r2SCAN gives Sr-doped tetragonal (P42/nmc) Hf0.75Zr0.25O2 with Sr on 6.25% of cation sites and compensating vacancies on 3.12% of O sites (σ = 0, single SQS configuration, Hf23Zr7Sr2O62) (remark: the same calculation in r2SCAN+rVV10 missed its lab check; the tetragonal cell is distorted, and is tetragonal only on average; linear only in small fields) an εr^S (static, mean) of 30.2, a smallest principal static relative permittivity, strain-clamped of 28.3, an intermediate principal component of the static permittivity tensor (clamped) of 29.6 and a largest principal static dielectric constant at fixed strain of 32.9.
LDA predicts that germanium-doped Hf0.5Zr0.5O2, monoclinic P21/c polymorph, 6.25% cation-site doping (on a (001) polar-phase template at -3% epitaxial strain, in its own energetically favored orientation, one Hf15Zr15Ge2O64 quasirandom configuration) (remark: not checked against measurements) has an εr^S (static, mean) of 17.7, a static permittivity normal to the film at fixed strain, with its long axis along the film's normal and its twofold axis in the film's plane of 15.1, an ε∞ (mean) of 5.16, a smallest principal static relative permittivity, strain-clamped of 14.9, an intermediate principal component of the static permittivity tensor (clamped) of 18.5 and a largest principal static dielectric constant at fixed strain of 19.7.